Calculated properties

Rh, (001) film, ≈9 Å thick, Rh → Pt substitution at the outermost Rh sites
functional: r²SCAN
DOS within ~0.2 eV of E_F: 1.460 states/eV per atom

Ti2Pd2Sn in R-3m
functional: GGA-PBEsol
DOS within ~0.2 eV of E_F: 0.979 states/eV per atom
spin polarization near the Fermi level: 28.24 %
largest single-site spin moment (m_max): 0.566 Bohr magnetons

SrPdAuAs2 in P4/nmm, (100) surface plane, 6.7 Å thick film
functional: r²SCAN
DOS within ~0.2 eV of E_F: 0.639 states/eV per atom

Au3In2Sn, (010) film, about 8 Å thick (on the ordered crystal's own axes), with Bi for the outermost In
functional: MS-PBEl
remark: doubtful
DOS within ~0.2 eV of E_F: 0.346 states/eV per atom

AuAl in P63/mcm, (0001) surface plane, 4.8 Å thick film
functional: r²SCAN+SOC
remark: doubtful
DOS within ~0.2 eV of E_F: 0.330 states/eV per atom

NbMoN in P3m1, (11-20) surface plane, 4.6 Å thick film
functional: r²SCAN
DOS within ~0.2 eV of E_F: 1.016 states/eV per atom

ordered TiIn0.8Ga0.2 in P4/mmm, (110) surface plane, 6.2 Å thick film
functional: r²SCAN
DOS within ~0.2 eV of E_F: 1.265 states/eV per atom

LuAu3 in Pmmn
functional: BEEF-vdW
DOS within ~0.2 eV of E_F: 0.335 states/eV per atom

YCo2In in Pmma, (001) surface plane, 21.2 Å thick film
functional: HSE06
DOS within ~0.2 eV of E_F: 0.271 states/eV per atom
spin polarization near the Fermi level: 27.77 %
largest single-site spin moment (m_max): 2.127 Bohr magnetons

IrNi in I41/amd
functional: GGA-PBEsol
DOS within ~0.2 eV of E_F: 1.091 states/eV per atom
mean magnitude of the group velocity on the Fermi surface: 3.473 10⁵ m/s

Ta4WRu in P4/mmm, (110) surface, 9.0 Å film
functional: MS-B86bl
DOS within ~0.2 eV of E_F: 0.797 states/eV per atom

Pd2Ge3 in Pnma, (001) surface plane, 12.6 Å thick film
functional: optB88-vdW
DOS within ~0.2 eV of E_F: 0.340 states/eV per atom